DFT results

compound  symmetry  case  theory  remark  formation energy [eV]
YPdGa₂  Cmcm, No. 63  Pd(Y) (q = 0), relative to the pure elements, supercell of 32 atoms  HSE06  doubtful: it includes the strain energy of another functional's geometry  2.11
SrIrIn6  Pmma  neutral Ir vacancy, 32-atom cell, from the pure elements  vdW-DF3-opt2  doubtful: it includes the strain energy of another functional's geometry  1.01